DFT results

Q: What does PBEsol give for Ge2 N4 Si1 (space group No. 11)?
A: The calculated minimum direct energy gap is 2.813 eV.